DFT results

5-layer MoSe2 with AbA BcB CaC AbA BcB stacking, sites labeled bottom to top, uppercase for anions and lowercase for cations | r²SCAN+rVV10 (remark: not checked against measurements) | interlayer binding energy per unit area per interface 21.74 meV/Å^2
β-Si3N4 in P6_3/m, hexagonal, C–vacancy complex (C_Si–V_N), charge -2, spin 1/2, on the N site with 3 Si at a mean 1.74 Å, about C1 symmetry, nucleus: N with 1 C at 1.45 Å and 2 Si at 1.72 to 1.75 Å, 1.45 Å from the atom with the most spin | r²SCAN on HSE06 geometries (remark: in a test radical the isotropic part was over 25% off the all-electron value) | a_iso(¹⁴N) 3.76 MHz | dipolar hyperfine coupling T of ¹⁴N (A∥ = A_iso + 2T) 1.33 MHz
acetic acid adsorbed on fluorinated monoclinic HfO2(-111), with 18.3 F per nm², non-dissociative adsorption, θ = 0.76 nm⁻² | r²SCAN+rVV10 (remark: the surface is metastable, as it has a lower form; a bond of the surface opens) | adsorbate net charge from Bader analysis 0.10 e | shift in the local vacuum level above the surface upon adsorption -0.75 eV
bare W(110) slab, HfCl4 adsorbed on a full inhibitor layer of trimethoxy(propyl)silane (bound by Si(nPr)(OMe)3 → SiC5H13O2* + CH2O* + ½ H2; 2.0 per nm²), 1.48 nm² surface unit cell | transition-state theory on optB88-vdW//r²SCAN+rVV10 (remark: not checked against measurements; with estimated vibrations) | Arrhenius Ea for molecular desorption at 250 °C 1.85 eV | decadic logarithm of the molecular desorption rate constant in s⁻¹ at 150 °C -4.3 | decadic logarithm of the molecular desorption rate constant in s⁻¹ at 250 °C -0.1 | decadic logarithm of the molecular desorption rate constant in s⁻¹ at 350 °C 2.8
the reaction MoOBr2* → MoBr2* + O* on Mo(110) | optB88-vdW//rev-vdW-DF2 (remark: the same calculation in rev-vdW-DF2 missed its lab check; the saddle has no imaginary mode on a rigid slab; the barrier may be too low, as DFT didn't follow the whole path; the top lies below the separated reactants or products) | transition-state energy relative to the adsorbed reactant -0.01 eV
oxygen vacancy (V_O) in low-density amorphous InGaZnO4 (ρ = 5.53 g/cm³), mean across 3 O positions with 1 In/1 Ga/1 Zn coordination | DFT-HSE06 (remark: a learned potential made the glass; not checked against measurements) | Ea,min (single vacancy hop, q = +2) 0.53 eV
water-induced Si–N bond scission in aqueous Si(CH3)3-NHSiH3 (a molecular model of SiCN), model with 3 extra explicit waters, reacting directly in pure water without forming an adduct | ωB97M-V/SMD//B3LYP-D4 (remark: this method missed its lab check; ωB97M-V's Si-N barriers are far below those from measured etch rates) | gas-phase ΔEel part of the activation Gibbs energy at 25 °C 129.2 kJ mol⁻¹ | continuum solvation contribution to the Gibbs energy of activation at 25 °C -59.6 kJ mol⁻¹ | ΔZPE term of the free-energy barrier ΔG‡ at 25 °C 5.3 kJ mol⁻¹ | thermal enthalpy term ΔH‡_therm of the Gibbs energy of activation at 25 °C -1.3 kJ mol⁻¹ | −TΔS contribution to ΔG‡ at 25 °C 47.1 kJ mol⁻¹
hexagonal TaN in P-6m2, hexagonal, substrate-free layer, 1.88 nm thick, parallel to the (0001) plane, 13-atomic-layer slab, Ta termination on both surfaces, 300 K, current ∥ [1-100] | DFT-r2SCAN (remark: not checked against measurements; magnetic here, unlike the bulk, perhaps spuriously; functionals differ widely on its moments; another spin state competes) | ballistic conductance per unit width 6.50 G₀/nm | area-specific ballistic conductance G_bal/A 0.268 ×10¹⁵ S/m² | area-normalized ballistic conductance relative to bulk 7.50 | conductivity relative to bulk at the same constant relaxation time 7.64 | percentage of ballistic conductance carried by majority-spin electrons 19 %
siloxane-bridged α-quartz SiO2(0001) with 0.7 HF/nm² adsorbed on the bare surface, surface unit cell of 1.44 nm² | r²SCAN+rVV10 (remark: a rebuilt layer, which a real surface needn't reach) | mean net atomic charge (Bader) before modification, surface O that gains 1 added H neighbors -1.68 e | average Bader charge on surface O atoms with 1 added H, after surface modification -1.50 e | avg. O-Si back bond length, surface before modification, intact bonds, surface O with 1 added H 1.623 angstrom | mean interatomic distance along intact O–Si back bonds in the modified surface, for surface O binding 1 added H 1.601 angstrom
otherwise H-covered Ge(001)-2×1 under −1.5% in-plane strain, reaction Cl* + H* → HCl(g) (recombinative desorption) at the two atoms of one dimer (Ge-Cl and Ge-H), surface cell area 2.48 nm² | r²SCAN+rVV10 (remark: this method missed its lab check on barriers) | activation barrier 1.79 eV | activation energy of the reverse reaction starting from the adsorbed products 0.00 eV | overall reaction barrier, maximum energy rise from any state to a subsequent state, including product desorption 2.11 eV
CH2N surface species on an Al3Ti(110) slab with aluminum termination | r²SCAN+rVV10//rev-vdW-DF2 (remark: the same calculation in rev-vdW-DF2 missed its lab check) | formation energy relative to CH4(g), NH3(g) and H2(g) 0.75 eV
hydrogen interstitial (H_i) in amorphous Ga-Zn oxide with Ga:Zn = 1:2, 156-atom model no. 1 | DFT-r2SCAN (remark: a learned potential made the glass; not checked against measurements) | average site energy over all O sites, referenced to the lowest-energy configuration found, q = +1 0.66 eV | std. dev. of E over all O sites, charge state +1 0.37 eV
crystalline MnCl2 in R-3m, etch reaction MnCl2(s) + 2 pyridine(g) → MnCl2(py)2(g) (py = pyridine) | ωB97M-V//r²SCAN+rVV10 (remark: only r2SCAN+rVV10 has a lab check's verdict) | overall reaction energy per atom removed 0.07 eV
the Σ5 (210)[001] symmetric tilt grain boundary in fcc Cu, pulled along its normal at 0 K with the lateral lattice held, 30-site bicrystal 3.6 Å across at its narrowest with boundaries 12 Å apart, 520 eV cutoff, strain counted from the clean bicrystal's length, tension positive | RPBE | normal stress σ at a strain of 18% 14.9 GPa
Sn on Si's site in free-standing monolayer WSi2N4 | r²SCAN+rVV10+SOC (remark: an unsure charge correction; such values missed their lab check) | ε(-2/-1) − Ev 1.51 eV | Ec − ε(-2/-1) 0.72 eV | charge-state transition energy E(-1/-2) on the absolute vacuum scale -3.71 eV
gas-phase reaction RhCl(cod) + SiH4 → RhH(cod) + SiH3Cl, cod: 1,5-cyclooctadiene | PBE0-D3(BJ) (remark: not checked against measurements) | ΔH_298K for the reaction 54.6 kJ mol⁻¹ | entropy of reaction, ΔS_rxn (T = 298 K, P = 1 bar) 16 J/(mol K)
gas-phase reaction [In(OMe)3]2 → 2 In(OMe)3 | a collision-limit estimate on ωB97M-V//PBE0-D3(BJ) (remark: not checked against measurements) | log10 of the upper limit to the high-pressure-limit rate constant (s⁻¹) at 200 °C -6.0 | log10 of the upper limit to the high-pressure-limit rate constant (s⁻¹) at 300 °C -1.7 | log10 of the upper limit to the high-pressure-limit rate constant (s⁻¹) at 400 °C 1.4
ZrO2:Ca (Pca2₁, 3.12% cation-site substitution, 1.56% of O sites vacant for charge balance), uniform switching with polar-spacer interchange, (001) film, ε_biax = +2%, one quasirandom Zr31CaO63 cell | r²SCAN+rVV10 | V/N_cation at the transition state 35.19 Å3 | calculated E_gap (at the transition state) 3.94 eV
P63mc 4H-SiC with 2.78% N occupancy of the C sublattice (1.3×10²¹ cm⁻³), neutral dopants periodically arranged on hexagonal sites (4 Si neighbors, symmetry 3m), undoped lattice constants from r2SCAN, SOC omitted | LAK on r²SCAN geometries (remark: not checked against measurements; another form is close in energy, and other methods may prefer it) | energy of the lowest split conduction-band-edge level in the doped crystal relative to the undoped edge -0.067 eV | CB-edge spectral weight in the lowest split level 90 % | change in energy on doping of the second-lowest level arising from the conduction band edge splitting 0.033 eV | spectral weight of the second-lowest level of the split conduction band edge 9 %
adsorbed Al(Me-amd)Cl2 on NiAl(110) with Al/Ni termination, Me-amd: N,N'-dimethylacetamidinate | rev-vdW-DF2 (remark: this method missed its lab check) | chemisorption or physisorption energy (negative if bound) -1.55 eV | ΔEf (vs. Al(s), CH4(g), NH3(g), HCl(g), H2(g)) -0.60 eV
diamond cubic Si in Fd-3m, Au on Si's site next to interstitial C, charge 0, spin 3/2, about Cs symmetry, nucleus: Si with 3 Si at 2.38 to 2.39 Å and 1 Au at 2.53 Å, 5.66 Å from the atom with the most spin | r²SCAN on HSE06 geometries (remark: a state with opposed spins is lower; the ground state is unsure; rough, as it's sensitive to the k-mesh; the isotropic part lacks core polarization) | isotropic hyperfine interaction with the ²⁹Si nucleus -12.0 MHz | anisotropic HF interaction constant b for ²⁹Si (defined by A∥ = a + 2b) -2.14 MHz
pristine TiN(100), reaction SiMe2(NMe2)2 → C6H17N2Si* + H* (by C-H scission, on the surface's metal atoms; SiMe2(NMe2)2 = bis(dimethylamino)dimethylsilane), 1.16 nm² surface unit cell | RPBE//r²SCAN+rVV10 (remark: r2SCAN+rVV10 missed its lab check on barriers) | ETS − EIS, with the adsorbed state as initial state (IS) 1.87 eV | transition-state energy relative to the separated reactants 2.76 eV
trigonal Nb2N in P-31m, trigonal, diffusion of interstitial Ru | RPBE on r²SCAN geometries (remark: not checked against measurements; a lower, disordered structure isn't counted) | in-plane migration barrier, (001) plane 0.48 eV | migration barrier in all three dimensions 1.27 eV | formation energy of the highest transition state for Ru migration, referenced to bulk Ru 6.26 eV
orthorhombic Pca2_1 HfO2:Si with Si on 6.25% of cation sites and the dopants put into adjacent cation planes in turn, the planes normal to the polar phase's c axis, polarization flipped uniformly in a stress-free Hf30Si2O64 cell, Pbcm route with oxygen moving to the other side of the cation planes | DFT-PBEsol (remark: not checked against measurements) | energy barrier to polarisation reversal, ΔEb 200.1 meV per formula unit | energy of the switched state referenced to the as-built state, dopants staying on the same sites 0.0 meV per formula unit | Ps = ΔP/2 along the c axis 75.6 μC cm⁻²